RPBE run on hafnium zirconate (HfZrO4) in Pc finished: electron effective mass = 1.44 m_e
GLLB-SC run on GeSi5 in Imm2, strained +2.4% in shear between [100] and [001] (remark: doubtful) finished: electron effective mass = 0.28 m_e